Simulation summary

LC-ωPBE-D3(BJ)/SMD//B3LYP-D4 run on aqueous-phase oxidation of the Ge-H bond in the Ge(GeH₃)₂(OH)-H cluster model of Ge by the HO₂⁻ anion, 3 further explicit waters, etchant at 1 mol/L, one-step oxidation (remark: this method missed its lab check; the change with temperature is unreliable; B3LYP-D4 and ωB97M-V disagree, so the saddle may be misplaced; ωB97M-V's barriers for Ge and SiGe are far above those from measured etch rates) finished: log10 of the Eyring rate per bond in s⁻¹ (80 °C, 1 mol/L of etchant) = -11.1